r²SCAN+rVV10 gives rhombohedral Li2OsFeN6 (R-3, No. 148) (pressure: 16 GPa) an electronic DOS in a window of about ±0.2 eV centered on the Fermi energy of 0.554 states/eV per atom and a largest single-site spin moment (m_max) of 0.000 μ_B.